Computed values

sodium ferrite (space group Pc, No. 7), F substitutional on O (F$_{O}$) (site 2 of 2), 1 of 16 replaced
functional: r2SCAN+rVV10
total magnetic moment per cell: 1 μ_B
largest on-site spin moment: 3.708 μ_B

HfZrAsP (space group P-3m1), (11-20) surface, 3.7 Å film
functional: DFT-r2SCAN
γ$_{surf}$: 1.32 J m⁻²

Fe$_2$Pd$_7$ (space group Fmmm, No. 69), (001) surface plane, 11.6-Å-thick slab
functional: HSEsol
density of states N(E) averaged over approximately E$_F$ ± 0.2 eV: 0.296 states/eV per atom
electron spin polarization in an energy window around E$_F$: -25.58 %
largest on-site spin moment: 3.875 μ_B

HfVS$_2$Se$_2$, isolated sheet
functional: DFT-PBEsol
a: 3.445 angstrom
lattice parameter b: 6.001 angstrom
height difference Δz between the highest and lowest atoms: 3.162 angstrom

Y$_2$PtAl (space group P4/mmm, No. 123)
functional: DFT-PBEsol
elastic constant C$_{13}$: 67.41 GPa
elastic constant C$_{33}$: 101.2 GPa
elastic constant C$_{44}$: 48.38 GPa
Voigt-Reuss-Hill Poisson ratio ν$_{VRH}$: 0.305
longitudinal wave velocity of the polycrystalline aggregate: 4.263 km s⁻¹
isotropic aggregate V$_S$: 2.258 km s⁻¹

MgCo$_2$B$_2$ (space group I4/mmm, No. 139), (100) surface plane, 3.4-Å-thick slab
functional: PBEsol+DMFT
highest long-lived on-site d-electron moment in the paramagnetic (PM) phase: 0.267 μ_B
largest instantaneous d-shell magnetic moment: 1.404 μ_B
quasiparticle mass enhancement: 1.454

La$_2$Ni$_2$Ga (space group Cmmm, No. 65), (100) surface plane, 9.8-Å-thick slab
functional: DFT-HSE06
E$_{vac}$ − E$_F$: 2.93 eV

Cs$_2$GeSe$_4$ (space group P$\bar{1}$, No. 2), neutral Ge vacancy (V$_{Ge}$), relative to the pure elements, supercell of 28 atoms
functional: PET-OMAD-S (machine-learned potential)
formation energy E$_f$: 1.72 eV

Mg6IrBi2 (space group P31m), Ag_Ir defect, 1/6 substitution
functional: vdW-DF-C09
density of states N(E) averaged over approximately E$_F$ ± 0.4 eV: 0.334 states/eV per atom

protactinium tetrachloride (space group I4$_1$/amd, No. 141), (001) surface plane, 11.2-Å-thick slab
functional: DFT-PBEsol
⟨d$_{NN}$⟩: 2.633 angstrom
slab thickness between the outermost nuclei: 10.29 angstrom
min. internuclear distance: 2.499 angstrom

CsRbTl2I4 (space group P2/m), neutral Tl vacancy (site 2 of 2), 32-atom cell
functional: DFT-PBEsol
total magnetic moment per cell: 0.999 μ_B
largest on-site spin moment: 0.098 μ_B

mercury polonide (space group P3$_1$21, No. 152), Cu substitutional on Hg (Cu$_{Hg}$), 1 of 12 replaced
functional: DFT-r2SCAN
energy of substitution: 0.74 eV

La$_3$PSe$_2$ (space group Immm, No. 71)
functional: r2SCAN+SOC
density of states N(E) averaged over approximately E$_F$ ± 0.2 eV: 0.447 states/eV per atom

MnNi$_5$Ga$_2$ (space group Fmmm, No. 69)
functional: DFT-r2SCAN
density of states N(E) averaged over approximately E$_F$ ± 0.4 eV: 0.657 states/eV per atom
electron spin polarization in an energy window around E$_F$: -29.44 %
largest on-site spin moment: 3.713 μ_B

Ni$_2$In$_2$Bi (space group P3m1, No. 156), neutral interstitial Ni (Ni$_{i}$), 30-atom supercell
functional: DFT-r2SCAN
density of states N(E) averaged over approximately E$_F$ ± 0.4 eV: 0.465 states/eV per atom

V2AlC MAX phase (space group P63/mmc), Li substituting for Al, 1 in 8
functional: DFT-PBEsol
a: 2.878 angstrom
c-axis lattice parameter: 13.08 angstrom
average bond length at the dopant site (12 nearest neighbors): 2.812 angstrom
change in cell volume per atom: 0.316 %